{"compound": "K₃SeO₄F", "space_group": "No. 140", "system": "+1.5% [100]/[001] shear strain", "method": "r2SCAN meta-GGA", "mean electron effective mass [m_e]": 0.67}